Computed values

aqueous complexation reaction Cd(NO3)(H2O)5⁺ + NO3⁻ = Cd(NO3)2(H2O)4⁰ + H2O, ligand, in any protonation state: nitrate by ωB97M-V/SMD//B3LYP-D4 with no outer waters (remark: this method missed its lab check; the method's mean absolute error on like measurements is 8.1 log units) -> log10 of the association constant at 25 °C 0.8, standard Gibbs free energy of reaction at 25 °C -4.8 kJ/mol
aqueous complexation reaction Ni(HO2)(H2O)5⁺ + HO2⁻ = Ni(HO2)2(H2O)4⁰ + H2O, ligand, in any protonation state: peroxide by ωB97M-V/SMD//B3LYP-D4 with no outer waters (remark: this method missed its lab check; the method's mean absolute error on like measurements is 8.1 log units) -> log10 of the association constant at 25 °C 7.5, standard Gibbs free energy of reaction at 25 °C -42.7 kJ/mol